Simulation summary

Formula; Case; Method; Remark; Result
a shorted capacitor of polar (Pca21) Hf0.5Zr0.5O2 (001) between N-ended WN(0001) electrodes; 8 cation planes thick, ordered alloy, NiAs-type WN strained to fit the film, abrupt single-domain model, polarization counted from cubic fluorite, at the interface that the polarization points away from; r²SCAN+rVV10; "not checked against measurements; the electrode is strained by up to 7.2%; the relaxation didn't fully converge; an electrode reconstructed"; "number of contacts per unit area between film O and electrode W atoms 7.6 per nm²; d_min(O_film–W_electrode) 2.00 Å; interatomic distance averaged over O(film)···W(electrode) contacts 2.02 Å; number of contacts per unit area between film Zr and electrode W atoms 3.8 per nm²; d_min(Zr_film–W_electrode) 3.20 Å; interatomic distance averaged over Zr(film)···W(electrode) contacts 3.20 Å"
a shorted capacitor of tetragonal (P42/nmc) HfO2 (100) between W(110) electrodes; 8 cation planes thick, clamped to the polar phase's lattice, pseudocubic indices, fourfold axis in the plane along the polar phase's long axis, bcc W strained to fit the film, abrupt single-domain model, at the narrower of its two interfaces; r²SCAN+rVV10; not checked against measurements; "number of contacts per unit area between film O and electrode W atoms 16.6 per nm²; d_min(O_film–W_electrode) 2.08 Å; interatomic distance averaged over O(film)···W(electrode) contacts 2.17 Å; number of contacts per unit area between film Hf and electrode W atoms 30.6 per nm²; d_min(Hf_film–W_electrode) 2.87 Å; interatomic distance averaged over Hf(film)···W(electrode) contacts 3.36 Å"
polar Pca2_1 Hf0.5Zr0.5O2(001) slab between the (110) faces of two tungsten electrodes shorted together; 8 cation planes thick, ordered alloy, bcc W strained to fit the film, abrupt single-domain model, polarization counted from cubic fluorite, with 1/2 O added and 1/2 H added for each outermost cation at its top interface, polarized away from the top interface, at the interface that the polarization points toward; r²SCAN+rVV10; not checked against measurements; "number of contacts per unit area between film O and electrode W atoms 8.8 per nm²; d_min(O_film–W_electrode) 2.02 Å; interatomic distance averaged over O(film)···W(electrode) contacts 2.09 Å; number of contacts per unit area between film Zr and electrode W atoms 15.1 per nm²; d_min(Zr_film–W_electrode) 2.82 Å; interatomic distance averaged over Zr(film)···W(electrode) contacts 3.26 Å"